Simulation summary

1. CsPb2InSe4 (Cmcm): r²SCAN+rVV10 calculated minimum direct band gap 0.74 eV
2. Li3ScBi2 (Pn-3m): HSE06 hybrid DFT calculated minimum direct band gap 1.38 eV